crystal, case, theory, remark, log10 of the uptake selectivity for Ru(0001) over SiOCH (ratio of rates) at 250 °C
"Ru(0001) (bare) versus SiOCH, represented by methylated amorphous SiO₂ with 2.8 Si–CH₃ and 1.4 OH per nm²", "initial uptake of bis(ethylcyclopentadienyl)ruthenium after the inhibitor butanoic acid (100 Pa; a layer with a one-molecule gap in each cell wherever it stays, which leaves SiOCH with none), gas-phase precursor at a pressure of 10 Pa", transition-state theory on r²SCAN+rVV10 (no better than guessing on published processes), "this method missed its lab check on sticking probabilities; first steps on ideal surfaces, not a film's selectivity; one patch of a glass that a learned potential made; the slab may have a lower form; this approach missed its lab check on selectivity; uptake on Ru(0001) is rough; uptake on SiOCH may be too high", 0.1